HfCp(NMe2)3 on bare W(110), molecular adsorption, coverage 0.88 nm⁻²
functional: r²SCAN+rVV10
remark: partly dissociated, with a bond stretched by over 18%
shortest bond from adsorbate Hf to surface W: 3.02 Å
shortest bond from adsorbate C to surface W: 2.17 Å
largest-magnitude change in Hf-C bond length on adsorption (signed): 2.727 Å
largest-magnitude change in Hf-N bond length on adsorption (signed): 0.222 Å
largest C-C bond length change, adsorbed minus free molecule: 0.097 Å